First-principles data

La2Ni3PdP4 (No. 115)
functional: r²SCAN
ρλ figure of merit along the worst transport axis: 43.6 ×10⁻¹⁶ Ω m²

NbNi14Cu (No. 123)
functional: r²SCAN
ρλ figure of merit along the worst transport axis: 14.8 ×10⁻¹⁶ Ω m²
current spin polarization: 36 %

Sc3Cu2Zn9 (No. 71)
functional: r²SCAN
ρλ figure of merit along the worst transport axis: 14.8 ×10⁻¹⁶ Ω m²

BaAu2BiAs (No. 11)
functional: r2SCAN+rVV10
ρλ figure of merit along the worst transport axis: 80.6 ×10⁻¹⁶ Ω m²

SrZn2In2 (No. 139)
functional: r²SCAN
ρλ figure of merit along the worst transport axis: 15.2 ×10⁻¹⁶ Ω m²

LaIrZnGe2 (No. 119)
functional: r²SCAN
ρλ figure of merit along the worst transport axis: 22.2 ×10⁻¹⁶ Ω m²

Sr2MgAu7 (P-4m2)
functional: r²SCAN
ρλ figure of merit along the worst transport axis: 20.3 ×10⁻¹⁶ Ω m²

Fe3Ni3Pt2 (No. 47)
functional: r²SCAN
ρλ figure of merit along the worst transport axis: 14.0 ×10⁻¹⁶ Ω m²
current spin polarization: 64 %

YPtSi (P-6m2)
functional: r²SCAN
ρλ figure of merit along the worst transport axis: 11.2 ×10⁻¹⁶ Ω m²

YbCo6Ge6 (No. 191)
functional: r²SCAN
ρλ figure of merit along the worst transport axis: 24.1 ×10⁻¹⁶ Ω m²

Mg3Co7B2 (R-3m)
functional: r²SCAN
ρλ figure of merit along the worst transport axis: 114 ×10⁻¹⁶ Ω m²

La3Pd2Cu9 (No. 71)
functional: r²SCAN
ρλ figure of merit along the worst transport axis: 28.9 ×10⁻¹⁶ Ω m²

NiRh4Zn5 (No. 123)
functional: r²SCAN
ρλ figure of merit along the worst transport axis: 18.2 ×10⁻¹⁶ Ω m²

Mg2Ni3Ge (No. 194)
functional: r²SCAN
ρλ figure of merit along the worst transport axis: 25.8 ×10⁻¹⁶ Ω m²

Sc3ZrO (No. 8)
functional: r²SCAN
ρλ figure of merit along the worst transport axis: 66.5 ×10⁻¹⁶ Ω m²

Ca6ZnSi2 (No. 71)
functional: r²SCAN
ρλ figure of merit along the worst transport axis: 124 ×10⁻¹⁶ Ω m²
current spin polarization: -15 %